[PBEsol] NbPdGa [P-6m2]: cell volume per atom = 15.4 Å³ per atom